Simulation summary

- Al- and Ta-codoped o-HfO₂ (Pca2₁), Al at 3.12% and Ta at 3.12% of the cation sublattice, fully relaxed, single Hf₃₀AlTaO₆₄ SQS: r2SCAN (remark: not checked against measurements) calculated Eg (counting any defect levels) 4.2 eV